Computed values

monoclinic HfO2 (-111) surface after fluorination (18.3 × 10¹⁴ F atoms/cm²), surface Hf atom (bonded to 4 F and 4 O; 2.2 Å below the adsorbate-free surface's top heavy atom) beside intact adsorbed dicobalt hexacarbonyl tert-butylacetylene, at a coverage of 0.76/nm²
functional: r2SCAN on r2SCAN+rVV10 geometries
remark: the surface is metastable, as it has a lower form; a bond of the surface opens
initial-state Bader charge of Hf (no core hole): 2.73 e